According to ωB97X-D3(BJ), the gas-phase oxidative addition RhCp + SiHCl3 → RhH(SiCl3)Cp (remark: an atom bridges the metal and another atom in the product) has a reaction entropy change ΔS at 298 K and a pressure of 1 bar of -169.9 J/(mol K) and a ZPE contribution to the enthalpy of reaction of 5.0 kJ mol⁻¹.

According to transition-state theory with Eckart tunneling on ωB97M-V//ωB97X-D3(BJ), the gas-phase proton-transfer reaction Al(C₂H₅)I₂ + HI → AlI₃ + C₂H₆ (remark: this method missed its lab check on rates) has a log10 of the ratio of reaction rate to collision rate at 100 °C in the high-pressure limit of -7.6, a log10 of the ratio of reaction rate to collision rate at 200 °C in the high-pressure limit of -7.0, a log10 of the ratio of reaction rate to collision rate at 300 °C in the high-pressure limit of -6.5 and a log10 of the ratio of reaction rate to collision rate at 400 °C in the high-pressure limit of -6.2.